{"compound": "Hf2SiGeO8", "space_group": "No. 119", "method": "DFT-HSE06", "direction-averaged hole mass mh (harmonic mean) [m₀]": 2.661, "ΔE_mix vs. I41/amd HfSiO4 and I41/amd HfGeO4 [meV per atom]": 5.968}
{"compound": "Ti4Fe", "space_group": "I4/m", "method": "DFT-r2SCAN", "average volume per atom [Å³/atom]": 15.3}
{"compound": "InAl2N2P", "space_group": "No. 8", "system": "neutral phosphorus vacancy (next to 4 Al), 36-atom simulation cell", "method": "r2SCAN+rVV10", "net μ_spin per cell [Bohr magnetons]": 1, "maximum local spin moment [Bohr magnetons]": 0.103}
{"compound": "barium manganese germanide BaMn2Ge2", "space_group": "No. 139", "system": "yttrium on the barium site, 1/5 substitution", "method": "PBEsol+DMFT", "largest persistent d-electron local moment in the paramagnet [Bohr magnetons]": 2.732, "max. instantaneous d moment [Bohr magnetons]": 3.106}
{"compound": "Sr-Mg-Ga compound SrMgGa4", "space_group": "No. 187", "system": "(11-20) facet, film 6.6 angstroms in thickness", "method": "r2SCAN+D3(BJ)", "specific surface energy [J/m²]": 0.90}
{"compound": "VNbCSn", "space_group": "No. 187", "method": "r2SCAN+D3(BJ)-ATM", "formation enthalpy [eV/atom]": -0.46}
{"compound": "indium gallium arsenide In4GaAs5", "space_group": "No. 119", "method": "MACE-MPA-0 (machine-learned potential)", "Hill shear modulus [GPa]": 22.08, "Young's modulus E in the Hill approximation [GPa]": 58.24, "C11 [GPa]": 89.52, "C12 [GPa]": 25.20, "C13 [GPa]": 45.78, "C33 [GPa]": 69.97}
{"compound": "Mg2Cd4S3Se3", "space_group": "No. 10", "system": "tellurium on the selenium site (next to 2 Cd and 4 Mg), 1/6 substitution", "method": "DFT-HSE06", "theoretical largest eigenvalue gap in the neighborhood of the Fermi level [eV]": 0.719, "theoretical E_LUMO − E_HOMO [eV]": 0.719}
{"compound": "CaAg2TeSe4 (110) surface", "space_group": "No. 74", "system": "film 8.5 angstroms in thickness", "method": "DFT-HSE06", "theoretical electronic band gap [eV]": 0.48}
{"compound": "Ba-Ag-Sn compound BaAg2Sn2", "space_group": "No. 139", "method": "PBEsol+D3(BJ)", "remark": "doubtful: it includes the strain energy of another functional's geometry", "formation enthalpy [eV/atom]": -0.44}
{"compound": "Ti-Sn compound Ti3Sn", "space_group": "No. 221", "system": "lutetium on the tin site, 1/8 substitution", "method": "DFT-r2SCAN", "energy of substitution [eV]": 2.32}
{"compound": "Zn5STe4 (100) surface", "space_group": "No. 44", "system": "film 6.3 angstroms in thickness", "method": "DFT-PBEsol", "electron affinity χ [eV]": 3.76}
{"compound": "Ni3C", "space_group": "R-3c", "system": "Ir substituting for Ni, 1 in 24", "method": "AM05", "density of states N(E) averaged over approximately EF ± 0.4 eV [states/eV per atom]": 0.637}
{"compound": "CrAsSe (001) surface", "space_group": "No. 198", "system": "film 6.0 angstroms in thickness", "method": "DFT-PBEsol", "mean nearest-neighbour distance [Å]": 2.430, "extent of the slab's atomic coordinates along the surface normal [Å]": 3.954, "shortest interatomic contact [Å]": 2.412}
{"compound": "Mo-Ru compound MoRu7", "space_group": "No. 187", "system": "(11-20) facet, film 6.8 angstroms in thickness", "method": "DFT-HSE06", "density of states N(E) averaged over approximately EF ± 0.2 eV [states/eV per atom]": 0.933}
{"compound": "magnesium aluminum boride Mg2Al3B10", "space_group": "No. 191", "method": "r2SCAN+D4", "density of states N(E) averaged over approximately EF ± 0.4 eV [states/eV per atom]": 0.086}